First-principles data

| Formula | Space group | System | Functional | Work function Φ [eV] |
|---|---|---|---|---|
| Zr₅Al₃N(10-10) slab | P6₃/mcm | - | r2SCAN | 4.54 |
| Y₅GeS₄(110) slab | I4/m | - | r2SCAN | 2.15 |
| Li₅Mg₂Ag₅(201) slab | C2/m | - | r2SCAN | 3.12 |
| Fe₃Pb(001) slab | Pmmn | - | r2SCAN | 4.33 |
| L21 Co₂MnAl(331) slab | - | - | r2SCAN | 4.44 |
| Sr₂Cu₂In(011) slab | Immm | - | r2SCAN | 2.23 |
| SmCuSb₂(111) slab | P4/nmm | - | PBEsol | 4.05 |
| BaIrSi(001) slab | P4/nmm | - | r2SCAN+rVV10 | 2.49 |
| TaNbC₂(10-14) slab | R-3m | - | r2SCAN | 3.62 |
| Zr₅Sn₃N(0001) slab | P6₃/mcm | - | r2SCAN | 3.27 |
| B2 CoAl(210) slab | - | - | r2SCAN | 4.33 |
| W₃B₂(211) slab | P4/mbm | - | r2SCAN | 4.59 |
| YPd2Ge | Pnma | (101) surface | r2SCAN | 3.18 |
| Ti₁₀Ga₃As₃(10-10) slab | P-62m | - | r2SCAN | 4.44 |
| ThCr2Si2-type SrPd₂Sb₂(116) slab | I4/mmm | - | r2SCAN | 3.86 |
| MoSn₂(10-10) slab | P6₂22 | - | r2SCAN+rVV10 | 4.37 |